DFT results

Calculations on trigonal silicon dioxide (SiO2) (P3_121) (α-quartz prototype, biaxial tensile loading, εxx = εyy, σzz = 0, z ⊥ (10-10)) with r2SCAN yield a volume change (at 14% biaxial strain) of 18.8 %, a volume change (at 16% biaxial strain) of 20.5 %, a volume change (at 18% biaxial strain) of 22.2 %, a volume change (at 20% biaxial strain) of 23.9 %, a volume change (at 22% biaxial strain) of 25.8 % and a volume change (at 22.5% biaxial strain) of 26.5 %.
With HSE06-D3(BJ)//r²SCAN+rVV10, we obtain for the reaction Zr* + F* + Zn(C2H5)2(g) → Zr(C2H5)* + ZnF(C2H5)(g) at a top Zr atom (originally bonded to 6 F) on β-ZrF4 (100) surface (A = 1.54 nm² per surface cell) (remark: not checked against measurements) a reaction energy of the ligand's uptake of 0.79 eV.